Calculated properties

copper, Cu-vacancy-assisted migration of Cu-site Pd, path: the lowest for long-range travel
functional: GGA-PBEsol
remark: a rival form or path lies close; this method missed its lab check
migration volume ΔV_m = ∂E_m/∂P: 0.9 Å³
minimum ∂E_m/∂ε_biax over orientations, (111) plane, tensile strain positive: -36 meV/%
strain derivative of the migration barrier for biaxial strain in the (111) plane (tensile positive), maximum over orientations: 12 meV/%
smallest signed change in migration barrier per unit tensile strain over all orientations, uniaxial stress along [100]: -67 meV/%
upper limit over orientations of the slope of hopping barrier versus tensile strain, uniaxial loading along [100]: 31 meV/%

rocksalt-structured Al₀.₆₇Sc₀.₃₃N with substitutional Ga at a cation fraction of 33.3%, fully relaxed Sc₁₆Al₁₆Ga₁₆N₄₈ supercell, one special quasi-random structure
functional: r²SCAN+rVV10
volume per cation: 19.39 Å³

a-InGaZnO₄ (low density, 4.75 g/cc), O atom (bonded to 1 In, 2 Ga and 1 Zn at 1.86 to 2.41 Å), pristine structure from quench run 6
functional: LAK on r²SCAN geometries
remark: such values missed their lab check; a learned potential made the glass
¹⁷O quadrupole coupling C_Q (eQV_zz/h): 2.65 MHz

α-cristobalite SiO₂(101) surface with a single-silanol density of 4.9 nm⁻², reaction O-H* + Si(nPr)Cl3 → O-Si(nPr)Cl2* + HCl (first ligand exchange), surface cell area 1.63 nm²
functional: r²SCAN+rVV10
bond distance of the new Si-O bond in the product state: 1.61 angstrom